{"formula": "the reaction Ru(cymene)(tmm)* → Ru(cymene)* + tmm* on Ru(0001) precovered with 1.9 tmm per nm²", "case": "1.59 nm² cell, cymene: p-cymene, tmm: trimethylenemethane", "xc": "RPBE//rev-vdW-DF2", "remark": "only an estimate, as no saddle converged; the reactant is unbound in this method, so this means little", "forward activation barrier from the adsorbed reactant [eV]": 3.25}
{"formula": "bond scission of adsorbed CHC(O)CCHCO that gives CHC(O)CCHC* and O* on iridium (100)", "xc": "r2SCAN+rVV10//rev-vdW-DF2", "remark": "the same calculation in rev-vdW-DF2 missed its lab check", "forward activation barrier from the adsorbed reactant [eV]": 1.07}
{"formula": "reaction Ru(Me-amd)2(CO)2* → Ru(CH3NC(CH3)NCH2)(Me-amd)(CO)2* + H* on Al-terminated RuAl(100) precovered with 1.9 CH3CH(CH2)CH3 per nm²", "case": "1.61 nm² cell, Me-amd: N,N'-dimethylacetamidinate", "xc": "rev-vdW-DF2", "remark": "this method missed its lab check on clean surfaces' barriers", "forward activation barrier from the adsorbed reactant [eV]": 1.17}
{"formula": "reaction Pt(CH2CHCH2)2* → Pt(CH2CHCH2)* + CH2CHCH2* on Si-terminated PtSi(011) (axes b < a < c) precovered with 3.8 CH3 per nm²", "case": "1.58 nm² surface supercell", "xc": "optB88-vdW//rev-vdW-DF2", "remark": "the same calculation in rev-vdW-DF2 missed its lab check on clean surfaces' barriers; the layer rearranges into a higher form than its reference, and a lower one may exist; only an estimate, as no saddle converged", "forward activation barrier from the adsorbed reactant [eV]": 0.31, "apparent activation barrier, referenced to the gas-phase reactant [eV]": -2.04, "change in transition-state energy from the clean surface, with both energies relative to the gas [eV]": 1.38}
{"formula": "bond-breaking step CH₃CH₂OH* → CH₂CH₂OH* + hydrogen adatom on molybdenum (110) with a preadsorbed CH₂CHCH₂ density of 2.7 nm⁻²", "case": "1.12 nm² surface supercell", "xc": "r2SCAN+rVV10//rev-vdW-DF2", "remark": "the same calculation in rev-vdW-DF2 missed its lab check on clean surfaces' barriers", "forward activation barrier from the adsorbed reactant [eV]": 0.69, "reverse activation barrier from the separately adsorbed products [eV]": 1.20, "change in transition-state energy from the clean surface, with both energies relative to the gas [eV]": 0.34}
{"formula": "reaction Co(iPr-dad)2* → Co(CH3CH(CH3)NCHCNCH(CH3)CH3)(iPr-dad)* + H* on Co/Si-terminated CoSi(100) precovered with 20.5 Co per nm²", "case": "1.56 nm² cell, iPr-dad: 1,4-diisopropyl-1,4-diazabutadiene", "xc": "optB88-vdW//rev-vdW-DF2", "remark": "the same calculation in rev-vdW-DF2 missed its lab check on clean surfaces' barriers; the surface itself rearranges; DFT didn't follow the whole path", "forward activation barrier from the adsorbed reactant [eV]": 0.60, "apparent activation barrier, referenced to the gas-phase reactant [eV]": -3.90}
{"formula": "reaction NiCp(NO)* → Ni(Cp)* + NO* on Ni/Si-terminated NiSi(111) precovered with 2.6 N(CH3)2 per nm²", "case": "1.16 nm² surface supercell", "xc": "rev-vdW-DF2", "remark": "this method missed its lab check on clean surfaces' barriers; the layer rearranges into a higher form than its reference, and a lower one may exist; an adsorbed state may be short-lived", "forward activation barrier from the adsorbed reactant [eV]": 0.70}
{"formula": "bond-breaking step (CH₃)₂NNH₂* → CH₃N(CH₂)NH₂* + hydrogen adatom on rhodium (111) with a preadsorbed PF₃ density of 3.0 nm⁻²", "case": "1.01 nm² surface supercell", "xc": "r2SCAN+rVV10//rev-vdW-DF2", "remark": "the same calculation in rev-vdW-DF2 missed its lab check on clean surfaces' barriers; the barrier may be too high, as the path starts above the reactants' lowest state; the layer rearranges into a higher form than its reference, and a lower one may exist; the slab's lower magnetic state isn't used", "forward activation barrier from the adsorbed reactant [eV]": 1.17, "change in transition-state energy from the clean surface, with both energies relative to the gas [eV]": 0.18}
{"formula": "cyclo[C(CH₃)(NCH₃)N(CH₃)Si]* → SiN(C(CH₃)(NCH₃))(CH₃)* over the (111)-oriented Ni surface", "xc": "RPBE//rev-vdW-DF2", "remark": "a bond is so stretched that an adsorbate may be little more than its pieces; the saddle has no imaginary mode on a rigid slab", "forward activation barrier from the adsorbed reactant [eV]": 0.22}
{"formula": "fragmentation of adsorbed SiCl₂N(CH₃)₂ into N(CH₃)₂ and SiCl₂ adspecies on Si-terminated Mo₅Si₃(110)", "xc": "r2SCAN+rVV10//rev-vdW-DF2", "remark": "the same calculation in rev-vdW-DF2 missed its lab check", "forward activation barrier from the adsorbed reactant [eV]": 0.67}
{"formula": "SiCl₂F(a) → SiCl₂(a) + F(a) on CoSi₂(110)-Co/Si", "xc": "RPBE//rev-vdW-DF2", "forward activation barrier from the adsorbed reactant [eV]": 0.43}
{"formula": "the reaction MoCl4* → MoCl3* + Cl* on Si-terminated Mo3Si(110) precovered with 7.4 Cl per nm²", "case": "1.35 nm² cell", "xc": "r2SCAN+rVV10//rev-vdW-DF2", "remark": "the same calculation in rev-vdW-DF2 missed its lab check on clean surfaces' barriers; the layer rearranges into a higher form than its reference, and a lower one may exist", "forward activation barrier from the adsorbed reactant [eV]": 0.27, "change in transition-state energy from the clean surface, with both energies relative to the gas [eV]": 2.78}
{"formula": "the reaction Al(N(CH3)2)F* → AlF* + N(CH3)2* on Al-terminated NiAl(100)", "xc": "rev-vdW-DF2", "remark": "this method missed its lab check", "forward activation barrier from the adsorbed reactant [eV]": 0.85}
{"formula": "the reaction HfHCp(NH)Cl* → HfHCpCl* + NH* on Hf/N-terminated HfN(100)", "xc": "rev-vdW-DF2", "remark": "this method missed its lab check", "forward activation barrier from the adsorbed reactant [eV]": 1.68}
{"formula": "reaction Al(EtCp)(CH3)2* → Al(EtCp)(CH3)* + CH3* on Al/Ir-terminated IrAl(110)", "xc": "rev-vdW-DF2", "remark": "this method missed its lab check; an adsorbate's ring lies on the surface, and has nearly left its metal", "forward activation barrier from the adsorbed reactant [eV]": 0.31}
{"formula": "reaction Mo((CH3)3CN)2(N(CH3)2)2* → Mo(CH3C(CH2)(CH3)N)((CH3)3CN)(N(CH3)2)2* + H* on Si-terminated tetragonal MoSi2(112) precovered with 4.8 Cl per nm²", "case": "1.65 nm² surface supercell", "xc": "rev-vdW-DF2", "remark": "this method missed its lab check on clean surfaces' barriers; the surface itself rearranges; the layer rearranges into a higher form than its reference, and a lower one may exist", "forward activation barrier from the adsorbed reactant [eV]": 2.05, "apparent activation barrier, referenced to the gas-phase reactant [eV]": 0.41}